First-principles data

According to DD-PBE0 on HSE06 geometries, the platinum–carbon complex (Pt_Si–Cᵢ) in diamond cubic Si [No. 227] (charge -1, spin 1/2, about Cs symmetry, nucleus: Si with 1 C at 1.87 Å, 3 Si at 2.30 to 2.51 Å and 1 Pt at 2.40 Å, 1.87 Å from the atom with the most spin, mean of 2 alike) has a net unpaired spin inside the atomic Voronoi polyhedron of 0.013 electrons.